Simulation summary

Al2Ni9Ti in P4/mmm by DFT (r2SCAN) => C11 293 GPa, C12 159 GPa, C13 168 GPa, C33 284 GPa, C44 147 GPa, C66 144 GPa